Compound; Space group; Case; Functional; Remark; Result
Ti3TaWC5; #160; neutral titanium-on-tantalum antisite defect (Ti_Ta), 40-atom cell; SOGGA11; -; electronic density of states near the Fermi level (within about 0.4 eV) 0.294 states/eV per atom
ordered Sn0.2Ge0.6Si0.2; #8; neutral germanium-on-silicon antisite defect (Ge_Si) (site 2 of 2), 30-atom cell; HSE06; -; electronic density of states near the Fermi level (within about 0.4 eV) 0.025 states/eV per atom
Ca3Au4Zn2In2; P-3m1; neutral In-on-Zn antisite, 33-atom cell; SG4; -; electronic density of states near the Fermi level (within about 0.4 eV) 0.479 states/eV per atom
Pt5Ni3; P4/mmm; Zn substituting for Ni (site 1 of 2), 16.7% Zn; MN15-L; -; "electronic density of states near the Fermi level (within about 0.4 eV) 0.944 states/eV per atom; DOS spin polarization near EF -60.56 %; highest spin magnetic moment among all atomic sites 1.097 μ_B"
YPd2Si; P63/mmc; -; r2SCAN+SOC; -; electronic density of states near the Fermi level (within about 0.4 eV) 0.470 states/eV per atom
Cs2HgF5; #123; indium-on-mercury substitution (In_Hg), 1 in 4; HISS; doubtful: the cells may differ in a second way, such as a distortion that only some of them made, so their differences needn't come from the stated change; electronic density of states near the Fermi level (within about 0.4 eV) 0.182 states/eV per atom
purple plague (AuAl2); #225; nickel-on-gold substitution (Ni_Au), 1 in 8; WC; -; electronic density of states near the Fermi level (within about 0.4 eV) 0.310 states/eV per atom
Ti2Pd5; #2; -; mBEEF; -; electronic density of states near the Fermi level (within about 0.4 eV) 0.663 states/eV per atom